Formula; Symmetry; System; Method; Remark; Result
a shorted capacitor of polar (Pca21) Hf0.5Zr0.5O2 (001) between Nb(001) electrodes; -; 8 cation planes thick, ordered alloy, bcc Nb strained to fit the film, abrupt single-domain model, polarization counted from cubic fluorite; TASK on r²SCAN+rVV10 geometries; "the same calculation in r2SCAN+rVV10 missed its lab check; includes any change in the interface's bonding"; change in the interfacial barrier E_C − E_F on ferroelectric switching (P away from minus toward the electrode) 0.35 eV
amorphous In-Ga-O with In:Ga = 1:1; -; "Ga atom (with a share of the trapped electrons; neighbours O at 1.89, 1.90 and 1.94 Å; nearest metal In at 2.66 Å; 1.97 Å from the defect) at an O vacancy holding one H (charge -1; as H on metal; the missing O was bonded to 1 In and 2 Ga; nearest metals Ga at 2.0 Å, Ga at 2.2 Å, In at 2.3 Å, In at 2.8 Å and In at 3.5 Å)"; r²SCAN ΔSCF; "not checked against measurements; a learned potential made the glass; metals trap two of the electrons, and in HSE06 such forms are almost never as stable as charge +1; includes a lasting rearrangement of the glass; without the cell's charged background, about 0.2 eV higher per unit of positive charge"; E_B(Ga 2p) − ⟨E_B(Ga 2p, defect-free film)⟩ -0.55 eV
exchange reaction ZrH3Cl(g) + AlH3(g) → ZrH4(g) + AlH2Cl(g); -; -; collision-limit rate theory on PW6B95-D3(BJ)//ωB97X-D3(BJ); "not checked against measurements; no saddle was found, and the real rate may be far lower; the pair may be trapped as a complex"; "upper limit to log₁₀ k at 100 °C (high-pressure limit, k in cm³ molecule⁻¹ s⁻¹) -18.2; upper limit to log₁₀ k at 200 °C (high-pressure limit, k in cm³ molecule⁻¹ s⁻¹) -16.3; upper limit to log₁₀ k at 300 °C (high-pressure limit, k in cm³ molecule⁻¹ s⁻¹) -15.1; upper limit to log₁₀ k at 400 °C (high-pressure limit, k in cm³ molecule⁻¹ s⁻¹) -14.2"
amorphous Ga-Zn-O with Ga:Zn = 1:5; -; "O atom (bonded to 4 Zn; 3.04 Å from the defect) at an O vacancy holding two H (charge 0; as two H on metals; the missing O was bonded to 2 Ga and 1 Zn; nearest metals Ga at 1.8 Å, Zn at 2.0 Å, Ga at 2.8 Å, Zn at 3.2 Å and Zn at 3.3 Å)"; DFT-r2SCAN; "such values missed their lab check; a learned potential made the glass; includes a lasting rearrangement of the glass"; "¹⁷O C_Q 1.64 MHz; η_Q 0.19"
β-gallia; -; iron at an interstitial site (Fe_i), net charge: +3, number of unpaired electrons: 5; DFT-HSE06; -; "distance between Fe and its 2 nearest O neighbours 1.85 angstrom; 3rd shortest Fe–O interatomic distance 1.94 angstrom; interatomic distance r(Fe–O) to the 4th closest O atom 2.08 angstrom; Fe–O distance (5th to 6th nearest O atoms) 2.28 angstrom"
Fe; Im-3m; in shear on (123) along [-1-11], other stresses relaxed; RPBE; "not checked against measurements; functionals differ widely for this metal"; γ_eng at τ_peak 14 %
OH-terminated α-cristobalite SiO2(101), 4.9 single SiOH/nm²; -; "reaction O-SiHMe2* + O3 → O-SiHMe(OOOMe)* (oxidant's insertion; following O-H* + SiH2Me2 → O-SiHMe2* + H2; the grafted Si is bonded to one O of the surface), A = 1.63 nm² per surface cell"; transition-state theory on r²SCAN+rVV10; "not checked against measurements; a lower path may exist; a spin crossing wasn't calculated; one determinant describes ozone poorly; other bonds change too"; "log10 k (s⁻¹) for barrier crossing from the adsorbed state, 300 °C 4.5; log10 k (s⁻¹) for barrier crossing from the adsorbed state, 400 °C 5.5"
slab of AlN(10-10) with one OH adsorbed at each top-layer Al site and one H at each top-layer N site; -; etch step *Al + *OH + HF(g) + H2O(g) → *Al-F + H2O(g) + H2O(g) (HF turning OH into H2O, with H2O as the proton's relay), simulation cell of 0.93 nm²; RPBE//r²SCAN+rVV10; "not checked against measurements; the surface is metastable, as it has a lower form"; "intrinsic activation barrier (referenced to the adsorbed reactants) 0.58 eV; transition state energy E_TS referenced to the free reactants 0.07 eV; reverse activation energy relative to the adsorbed products 0.52 eV; max(E_later − E_earlier) over all pairs of states on the reaction pathway, desorption included 0.58 eV"
the gas-phase abstraction GeCl2 + SiCl3 → GeCl + SiCl4; -; -; transition-state theory with Eckart tunneling on ωB97M-V//ωB97X-D3(BJ); overstated, as the saddle lies below the reactants; "log10 of the high-pressure-limit rate constant (cm³ molecule⁻¹ s⁻¹) at 100 °C -11.5; log10 of the high-pressure-limit rate constant (cm³ molecule⁻¹ s⁻¹) at 200 °C -12.2; log10 of the high-pressure-limit rate constant (cm³ molecule⁻¹ s⁻¹) at 300 °C -12.7; log10 of the high-pressure-limit rate constant (cm³ molecule⁻¹ s⁻¹) at 400 °C -13.0"
In-Ga-Zn oxide (amorphous, 2:3:1 metal atomic ratio); -; O atom (bonded to 1 In and 2 Ga at 1.83 to 2.58 Å), non-defective cell, melt-quench realization 8; HSE06 on r²SCAN geometries; "such values missed their lab check; a learned potential made the glass"; ¹⁷O C_Q 4.90 MHz
hydroxylated monoclinic HfO2(-111), with 2.3 terminal OH, 2.3 bridging OH and 2.3 H2O per nm²; -; reaction O-H* + Hf(NEtMe)4 → O-Hf(NEtMe)3* + HNEtMe (first ligand exchange), in-plane supercell area of 1.31 nm²; rev-vdW-DF2//r²SCAN+rVV10; not checked against measurements; "energy of reaction ΔE_r at the most favourable site studied (reactants and products both separated) -1.96 eV; reaction energy ΔE from non-interacting reactants to adsorbed products, desorption not included -1.35 eV"
aqueous complexation of the [Al(C2H4NO2)2(H2O)2]⁺ cation by the C2H4NO2⁻ anion to produce [Al(C2H4NO2)3] + 2 H2O; -; ligand, in any protonation state: glycinate; PBE0-D3(BJ)/SMD//B3LYP-D4 with 12 explicit outer waters; "the same calculation in ωB97M-V/SMD missed its lab check; the method's mean absolute error on like measurements is 3.3 log units"; log K for binding at 25 °C 4.2
In-Ga-Zn oxide (amorphous, 3:1:2 metal atomic ratio); -; "O atom (bonded to 4 In; 2.93 Å from the defect) at an O vacancy holding one H (charge +1; as H on metal; the missing O was bonded to 3 In and 1 Ga; nearest metals Ga at 1.9 Å, In at 2.2 Å, In at 2.3 Å, In at 2.7 Å and Zn at 3.0 Å)"; LAK on r²SCAN geometries; "such values missed their lab check; a learned potential made the glass"; ¹⁷O C_Q -2.19 MHz
non-defective Si-N bond near the interface of a nitrided SiO2 layer on Si(001); -; 1.5 Å into the amorphous SiO2 from interface 1, total charge 0, reaction: Si-N + HCl → Si-Cl + H-N; DFT-r2SCAN; "one path at one site in one model; may include a change elsewhere in the stack; only H's modes are counted; not checked against measurements"; "ΔZPE of the forward barrier for H -0.066 eV; zero-point correction to the forward migration or reaction barrier for ²H -0.046 eV; zero-point energy correction to the reverse barrier for hydrogen -0.150 eV; zero-point energy correction to the reverse barrier for deuterium -0.106 eV; ZPE correction to the reaction energy (H) 0.084 eV; ZPE correction to the reaction energy (D) 0.060 eV"
amorphous In-Zn-O with In:Zn = 1:2; -; "O atom (neighbours Zn at 2.02 Å (which has 5 O), Zn at 2.13 Å (5 O), In at 2.17 Å (5 O), In at 2.19 Å (5 O); 2.45 Å from the defect) at an O vacancy (charge 0; the missing O was bonded to 2 In and 3 Zn; nearest metals Zn at 2.0 Å, In at 2.0 Å, Zn at 2.1 Å, In at 2.2 Å and Zn at 2.5 Å), 1 eV line broadening, absolute energy scale set by the measured peak of ZnO"; r²SCAN with half a core hole; "not checked against measurements; a learned potential made the glass; it may ionize in a larger cell"; "O K-edge XAS peak cross-section (1st of 2 peaks) 1.08 Mb; cross section at the 2nd of 2 maxima in the O K-edge NEXAFS 0.89 Mb"
diffusion of the Co vacancy along the coincidence interface of B20 CoSi(001) with Ru(0001); -; CSL-type match of 5:15 surface cells, in-plane rotation 11.6°, Ru strain 2.5% and -1.4%; DFT-r2SCAN; "this method missed its lab check; an idealized interface; the host has moments that may be an artifact; not relaxed in its magnetic state; r2SCAN probably overstates its magnetism; the interface was relaxed in a higher electronic state"; "diffusion barrier along [100] 2.39 eV; diffusion barrier along [010] 2.39 eV"